First-principles data

With r²SCAN+rVV10, we obtain for Hg3Tl4S2 (space group C2/m) a ⟨V_Bader⟩(Hg) of 30.3 Å^3, a ⟨V_Bader⟩(Tl) of 27.9 Å^3 and a ⟨V_Bader⟩(S) of 26.6 Å^3.
With r²SCAN, we obtain for IrPtRhY3Zn3 (space group P-6) a ⟨V_Bader⟩(Y) of 14.8 Å^3, a ⟨V_Bader⟩(Rh) of 22.6 Å^3, a ⟨V_Bader⟩(Ir) of 27.8 Å^3, a ⟨V_Bader⟩(Pt) of 28.1 Å^3 and a ⟨V_Bader⟩(Zn) of 16.2 Å^3.